First-principles data

- amorphous InGaZnO4 with a low mass density of 5.24 g cm⁻³, O atom (bonded to 2 In and 2 Ga; to 2 In and 1 Ga without the defect; 2.61 Å from the defect) at an O vacancy holding one H (charge -1; as H on metal; the missing O was bonded to 1 In, 1 Ga and 1 Zn; nearest metals Ga at 1.7 Å, Zn at 1.9 Å, Zn at 2.9 Å, In at 3.2 Å and In at 3.6 Å): r2SCAN meta-GGA (remark: such values missed their lab check; a learned potential made the glass; it may ionize in a larger cell; metals trap two of the electrons, and in HSE06 such forms are almost never as stable as charge +1) ¹⁷O C_Q 2.18 MHz, η_Q 0.66